Formula & Theory & Remark & Activation energy for penetration of the sheet from the site where it lands [eV] \\
\hline
one Sr atom on free-standing graphene with a trivacancy & RPBE on r2SCAN+rVV10 geometries & not checked against measurements; the saddle is unconfirmed; assumes that the spin changes freely; leaving the opening costs more & 3.30 \\
single Mg atom on free-standing ML 1T-HfS2 with a top-bottom S vacancy pair at the shortest possible separation & r2SCAN+rVV10 & not checked against measurements & 2.08 \\